PBE0-D3(BJ) on r²SCAN+rVV10 geometries gives one Xe atom in regular-density glassy SiO2 (structure created by bond switching) (lowest-energy site in one cell, centered 3.22 Å from the nearest atom of the pristine glass, shortest contact Xe–O 3.28 Å) (remark: not checked against measurements; the glass is a bond-switching model) a ΔE_sol (free gas → dissolved state, negative if exothermic) of -0.38 eV.
r2SCAN predicts that an In atom (bonded to 5 O; 3.94 Å from the defect) at an O vacancy (charge +2; the missing O was bonded to 4 In; nearest metals In at 2.1 Å, In at 2.4 Å, In at 2.6 Å, In at 3.1 Å and In at 3.1 Å) in amorphous indium-zinc oxide (5:1 In:Zn) (remark: not checked against measurements; a learned potential made the glass; without the cell's charged background, about 0.2 eV higher per unit of positive charge; with the core hole its sign may differ) has an initial-state chemical shift of the In 1s binding energy from its mean in the defect-free film of 0.27 eV and an initial-state In 1s core-level binding energy shift relative to the same atom in the defect-free structure of 0.26 eV.
HSE06 on r²SCAN geometries predicts that a Zn atom (bonded to 4 O; 3.62 Å from the defect) at an O vacancy holding one H (charge -1; as H on metal; the missing O was bonded to 2 In and 2 Zn; nearest metals Zn at 1.9 Å, In at 1.9 Å, Zn at 2.4 Å, In at 2.6 Å and Zn at 3.0 Å) in amorphous In-Zn oxide (In:Zn = 1:2) (remark: such values missed their lab check; a learned potential made the glass; it may ionize in a larger cell; metals trap two of the electrons, and in HSE06 such forms are almost never as stable as charge +1) has a C_Q(⁶⁷Zn) of 22.4 MHz.
rev-vdW-DF2//r²SCAN+rVV10 predicts that the reaction B2H6(g) → BH3* + BH3(g) (dissociative adsorption) at the two atoms of one dimer (bare Ge and bare Ge) on otherwise H-covered Ge(001)-2×1, strained by +1.5% in its plane (2.64 nm² cell) (remark: not checked against measurements) has a reactant adsorption energy (negative if bound) of -0.28 eV, a reaction energy after desorption of the gaseous product, relative to the separated reactants of 1.07 eV and an E(separated products, best site found) − E(separated reactants) of 0.79 eV.
HSE06 ΔSCF on r²SCAN geometries gives an O atom (neighbours Ga at 1.84 Å (which has 5 O), Ga at 1.86 Å (4 O), Ga at 1.96 Å (3 O); 2.85 Å from the defect) at an O vacancy (charge 0; the missing O was bonded to 3 Ga; nearest metals Ga at 1.5 Å, Ga at 1.9 Å, Ga at 2.2 Å, Ga at 3.1 Å and Zn at 3.4 Å) in amorphous gallium-zinc oxide (2:1 Ga:Zn) (remark: not checked against measurements; a learned potential made the glass; includes a lasting rearrangement of the glass) an O 1s XPS binding energy shift vs. the mean over O atoms in the defect-free film of 0.05 eV.
r2SCAN predicts that a magnesium dopant on a copper site neighboring a magnesium dopant on a copper site in cuprite Cu2O (charge +2, atom: Cu with 2 O at 2.05 to 2.08 Å and 4 Cu at 2.31 to 2.55 Å, part of the defect) has a ground-state q_Bader(Cu) of 0.39 e and a shift in the QTAIM atomic charge of Cu from its value in the defect-free crystal of -0.16 e.
r²SCAN-D4/SMD//B3LYP-D4 predicts that the Si-O hydrolysis step in acidic wet etching of SiO2 (modeled by the Si(OSiH3)2F-OSiH3 cluster) with aqueous H3O⁺ (1 M etchant, 3 more waters treated explicitly, associative channel) (remark: this method missed its lab check; probably too high, as the hydronium must stay beside the bond) has a G(first intermediate, adduct) − G(separated reactants) at 25 °C of 70.7 kJ/mol, a ΔG(separated reactants → TS2) at 25 °C with 2 H transfers in TS2 of 82.5 kJ/mol, a G_rel of intermediate 2 (adduct, 25 °C, reference: reactants at infinite separation) of 78.0 kJ/mol and a G(INT3, adduct) − G(separated reactants) at 25 °C of 79.5 kJ/mol.
HSE06 predicts that a substitutional selenium atom neighboring an interstitial nickel atom in Si-I (charge +1, spin 1/2, about Cs symmetry, nucleus: Si with 3 Si at 2.33 to 2.35 Å and 1 Se at 2.46 Å, 4.14 Å from the atom with the most spin) (remark: probably depends on the cell's size; the isotropic part lacks core polarization) has a Si-29 contact hyperfine constant of -18.2 MHz and an anisotropic ²⁹Si hyperfine constant b (A∥ = a + 2b) of -11.0 MHz.
RPBE ΔSCF on r²SCAN+rVV10 geometries gives a surface Ru atom (bonded to 3 H and 9 Ru, and to Al of the adsorbate; 0.1 Å above the adsorbate-free surface's top heavy atom; one of 2 alike) beside intact adsorbed AlHMe2 on Ru(0001) slab with H adatoms in threefold fcc sites at full monolayer coverage (adsorbed at a surface density of 0.99 × 10¹⁴ per cm²) (remark: its lab check passed, but had no case like this; a bond of the surface opens) a Ru 3d5/2 core-level binding energy relative to E_F (calibrated against one experimental peak) of 279.81 eV and a XPS chemical shift of Ru 3d5/2 from the substrate component of -0.19 eV.
rev-vdW-DF2 gives the surface step SiHI3* → SiHI2* + I* on the Ni termination of δ-Ni2Si(100) (cell axes b < a < c) covered beforehand with 2.9 PF3 per nm² (simulation cell of 1.05 nm² in the surface plane) (remark: this method missed its lab check on clean surfaces' barriers; the layer rearranges into a higher form than its reference, and a lower one may exist) a reverse activation barrier from the separately adsorbed products of 1.23 eV and an apparent activation barrier, referenced to the gas-phase reactant of -2.06 eV.
rev-vdW-DF2//r²SCAN+rVV10 predicts that the reaction Al* + F* + H2(g) → AlH* + HF(g) at a top Al atom (originally bonded to 6 F) on (01-12) surface of α-AlF3 at its hexacoordinate site (lateral cell area of 1.92 nm²) (remark: not checked against measurements) has a reaction energy of the ligand's uptake of 1.81 eV.
RPBE at r²SCAN's lattice predicts that an interstitial hydrogen atom neighboring an interstitial hydrogen atom in A-La2O3 (charge 0, C2h symmetry, local vibrational mode: the 2nd highest of 4, mainly a rattling of the whole H2 molecule) has a harmonic frequency ω of 788 cm⁻¹.
r²SCAN+rVV10//rev-vdW-DF2 predicts that the decomposition of surface-bound HCOO to surface-bound CO2 and hydrogen adatom on Pt(111) (remark: not checked against measurements) has a surface reaction energy ΔE, each adsorbate in its own cell of -0.29 eV.
r2SCAN predicts that an O atom (bonded to 2 Ga and 2 Zn at 1.91 to 2.13 Å) in In-Ga-Zn oxide (amorphous, 2:3:1 metal atomic ratio) (melt-quench model no. 8, without defects) (remark: such values missed their lab check; a learned potential made the glass) has a ¹⁷O quadrupole coupling C_Q (eQV_zz/h) of 3.63 MHz and a quadrupole asymmetry parameter η of 0.79.
r2SCAN gives an In atom (bonded to 6 O; 3.38 Å from the defect) at interstitial H (charge -1; as a hydroxyl; nearest metals In at 2.3 Å, In at 2.6 Å, In at 2.7 Å, In at 2.9 Å and In at 3.0 Å) in In2O3 (amorphous) (remark: not checked against measurements; a learned potential made the glass; metals trap two of the electrons, and in HSE06 such forms are almost never as stable as charge +1; includes a lasting rearrangement of the glass; without the cell's charged background, about 0.2 eV higher per unit of positive charge; with the core hole its sign may differ) an initial-state chemical shift of the In 1s binding energy from its mean in the defect-free film of 0.25 eV and an initial-state In 1s core-level binding energy shift relative to the same atom in the defect-free structure of 0.02 eV.
ωB97M-V/SMD//B3LYP-D4 predicts that cleavage of B-O in B(OH)F-OSi(OH)3 (cluster model for borosilicate glass) by 2 × HF, in water (3 extra explicit H2O, [preassociated etchant] = 1 M, associative mechanism) (remark: this method missed its lab check; rough, as its top isn't a saddle; a lower path may exist) has an activation free energy at 25 °C (largest rise from the reactants or any earlier minimum) of 41.0 kJ/mol and a base-10 logarithm of the per-bond Eyring rate in s⁻¹ at 25 °C and a pre-associated etchant concentration of 1 mol L⁻¹ of 5.6.
r²SCAN+rVV10 predicts that the band of the Hf-Cl stretch of Cl bonded to Hf (one mode per cell) at the reacting site after the step O-H* + O-HfCl3* → (O)2HfCl2* + HCl (earlier: HfCl4 binds at O-H and loses Cl as HCl) on amorphous HfO2 slab bearing 6.7 OH per square nanometer of surface (lateral cell size 1.2 nm²) (remark: such values missed their lab check in r2SCAN+rVV10; one small patch, and a learned potential made the glass; the product may have lower forms; less sure, as it couples to atoms that were held) has a harmonic frequency ω of 314 cm⁻¹ and a vibrational wavenumber in the harmonic approximation with hydrogen exchanged for deuterium of 309 cm⁻¹.
r²SCAN on r²SCAN+rVV10 geometries predicts that a C atom (in CHO2; bonded to H and 2 O) of reacted HCOOH (split into CHO2 (on Y) and H (on O)) on bare (111) slab of bixbyite-phase Y2O3 (adsorbed at a surface density of 0.52 × 10¹⁴ per cm²) (remark: other products may be lower; less sure, as electrons probably drifted into a level that the hole pulls down) has a Bader atomic charge q(C) in the core-hole final state, hole charge counted of 0.50 e and a core-hole-induced increase in the adsorbate's Bader electron count (overestimates CT) of 0.45.
RPBE on r²SCAN geometries gives Na on Nb's site in NbB2 (P6/mmm) (remark: not checked against measurements) a Na impurity formation energy, referenced to bulk Na and bulk Nb of 2.02 eV.
LAK on r²SCAN geometries gives In-doped α-Ga2O3 (R-3c) with 3.12% of the Ga sites substituted (1.3×10²¹ cm⁻³) (neutral dopants on a regular lattice, r2SCAN cell of the dopant-free crystal, SOC off) (remark: not checked against measurements) a conduction-band velocity normalised to the undoped value, after correction for supercell folding, at the energy to which one electron per dopant would fill the band of 1, a spectral weight retained by the unfolded CB at the energy that one electron per dopant would fill it to of 99 %, a contribution of indium orbitals to the conduction band at the hypothetical Fermi surface for one electron per dopant of 2.9 % and a percentage contribution of the replaced atom to the undoped conduction band, at the level it would fill to if each dopant gave one electron of 1.7 %.
r2SCAN gives an H atom (nearest O at 0.982 and 2.42 Å; its O has Ga at 1.92 Å (which has 3 O), In at 2.13 Å (6 O)) at an O vacancy with one H 3.1 Å away (charge 0; as a hydroxyl; the missing O was bonded to 1 In and 2 Ga; the metals nearest to the vacant site are Ga at 1.5 Å, Ga at 1.5 Å, Ga at 3.0 Å, In at 3.0 Å and In at 3.4 Å) in amorphous indium-gallium oxide (1:5 In:Ga) (remark: not checked against measurements; a learned potential made the glass; this form is never the stable one in HSE06) a ¹H isotropic hyperfine coupling constant of -24 MHz, a principal hyperfine parameter A_ii of ¹H (smallest in magnitude) of 19.8 MHz, an intermediate-magnitude principal value of the ¹H hyperfine tensor of -42.6 MHz and a ¹H A-tensor principal value (largest by absolute value) of -49.3 MHz.
HSE06 gives a V_O–H complex near the Si(001)/SiO2 interface (d_int = 0.5 Å (in a-SiO2, from interface #1)) (remark: one site in one model; not checked against measurements) a H binding energy, E_F at the top of the Si valence band, reference interstitial H 2.3 Å into amorphous SiO2, positive when bound of 0.76 eV and a hydrogen binding energy relative to the interstitial 2.3 Å inside amorphous SiO2, with the Fermi level at the middle of the Si band gap (positive if bound) of 0.76 eV.
r2SCAN predicts that S_C at the 30° Shockley partial in cubic C (Fd-3m) (Burgers vector 1/6⟨112⟩, line along ⟨110⟩, glide plane (111), core structure: glide set, with its core atoms paired along the line, one defect per 10.1 Å of line) has a d_NN(S) at the dislocation core, q = 0 of 1.74 Å, a q_Löwdin(S) at the dislocation core, defect charge q = 0 of 0.99 e, a distance r from the core center, most stable site, charge state 0 of 1.0 Å and an excess Voronoi volume of its most stable site in the clean dislocation core, for charge state 0 of 9.2 %.
r2SCAN predicts that a Ga atom (bonded to 4 O; 3.75 Å from the defect) at interstitial H (charge +1; as a hydroxyl; nearest metals Ga at 2.4 Å, Ga at 2.5 Å, In at 2.6 Å, Ga at 2.9 Å and In at 3.3 Å) in amorphous indium-gallium oxide (1:2 In:Ga) (remark: not checked against measurements; a learned potential made the glass; includes a lasting rearrangement of the glass; without the cell's charged background, about 0.2 eV higher per unit of positive charge; with the core hole its sign may differ) has an initial-state chemical shift of the Ga 1s binding energy from its mean in the defect-free film of -0.07 eV and an initial-state Ga 1s core-level binding energy shift relative to the same atom in the defect-free structure of -0.03 eV.
r2SCAN gives an O atom (bonded to 1 In, 1 Ga and 2 Zn; 2.77 Å from the defect) at an O vacancy (charge +2; the missing O was bonded to 2 In and 1 Ga; nearest metals Ga at 2.4 Å, In at 2.4 Å, In at 2.4 Å, Zn at 3.0 Å and In at 3.6 Å) in In-Ga-Zn oxide (amorphous, 1:2:1 metal atomic ratio) (remark: not checked against measurements; a learned potential made the glass; without the cell's charged background, about 0.2 eV higher per unit of positive charge; with the core hole its sign may differ) an initial-state chemical shift of the O 1s binding energy from its mean in the defect-free film of 0.82 eV and an initial-state O 1s core-level binding energy shift relative to the same atom in the defect-free structure of 0.38 eV.
RPBE ΔSCF on r²SCAN+rVV10 geometries predicts that an N atom (bonded to 2 C) of intact adsorbed 1,2,4-triazole on clean Co(0001) surface (adsorbed at a surface density of 1.19 × 10¹⁴ per cm²) (remark: its lab check passed, but had no case like this; a charge-transfer final state, so the main line may lie higher) has a N 1s core-level binding energy relative to E_F (calibrated against one experimental peak) of 399.05 eV.
transition-state theory on rev-vdW-DF2 on r²SCAN+rVV10 geometries predicts that one F atom on free-standing graphene with a four-atom hole (one C and its three neighbours) whose 6 rim atoms each carry one H (remark: not checked against measurements; only between two bound sites, not for getting free; leaving the opening costs more; rough, by a factor of ten or more; no tunnelling) has a log10 of the rate constant in s⁻¹ for crossing the barrier through the sheet from the landing site at 25 °C of 1.9 and a log10 of the rate constant in s⁻¹ for crossing the barrier through the sheet from the landing site at 400 °C of 8.2.
r2SCAN gives vacancy-mediated migration of beryllium in tetragonal IrO2 (P42/mnm) (substituting for Ir, as a complex with a vacant Ir site) (remark: this method missed its lab check; a structure wasn't relaxed in its final electronic state; a lower path may be missing) a Q at fixed vacancy concentration of 3.74 eV.
r2SCAN gives an O atom (neighbours Ga at 1.90 Å (which has 5 O), In at 2.10 Å (4 O), In at 2.25 Å (6 O); 2.46 Å from the defect) at an O vacancy with one H 4.1 Å away (charge -1; as H on metal; the missing O was bonded to 1 In and 2 Ga; the metals nearest to the vacant site are In at 1.6 Å, In at 1.6 Å, In at 2.9 Å, In at 3.2 Å and Ga at 3.5 Å) in amorphous indium-gallium oxide (2:1 In:Ga) (remark: not checked against measurements; a learned potential made the glass; metals trap two of the electrons, and in HSE06 such forms are almost never as stable as charge +1; without the cell's charged background, about 0.2 eV higher per unit of positive charge; with the core hole its sign may differ) an initial-state chemical shift of the O 1s binding energy from its mean in the defect-free film of -0.92 eV and an initial-state O 1s core-level binding energy shift relative to the same atom in the defect-free structure of -1.04 eV.
HISS predicts that an interstitial carbon atom in monoclinic ZrO2 (P21/c) (M_tot = 1 μ_B at q = +3, M_tot = 0 μ_B at q = +2, metastable state at q = +3) (remark: one charge is never the lowest (negative U); the host also self-traps holes; such values missed their lab check) has a vertical photoionisation energy for hole release from charge state +3 of 3.23 eV.
r2SCAN predicts that an interstitial ruthenium atom in tetragonal Ta4N3 (I4/mmm) (vacancy-ordered rock-salt structure) (remark: not checked against measurements; the ideal crystal is unstable in this method) has a Ru defect formation energy (reference: elemental bulk Ru) of 6.05 eV.
r²SCAN+rVV10 predicts that the band of the antisymmetric N-H stretch of hydrogen-bonded NH2 bonded to Hf and Si (one mode per cell) at the reacting site before the step N-H* + N-HfCl3* → (N)2HfCl2* + HCl (earlier: HfCl4 binds at N-H and loses Cl as HCl) on β-phase Si3N4 (0001) surface with areal densities of 6.0 NH2/nm² and 6.0 NH/nm² (lateral cell size 1.5 nm²) has an average interatomic distance in the bonds that stretch of 1.019 Å, a bond-projected interatomic force constant in Cartesian coordinates of 38.7 eV/Å² and a hydrogen-bonded H···N separation of 2.11 Å.